First-principles data

r2SCAN gives Br on O's site in monoclinic HfO2 [P21/c] (on the O site with 3 Hf neighbours at a mean 2.08 Å, net spin 1 μB at charge +4 and 0 μB at charge +3) (remark: it has rearranged away from the named sites; one charge is never the lowest (negative U); one charge would lose its carrier to a band) a mass-weighted structural difference ΔQ = (Σ mi ΔR_i²)^½ between charge states +4 and +3 of 3.06 amu^½ Å and a peak atomic displacement for the +4/+3 charge-state pair of 0.17 angstrom.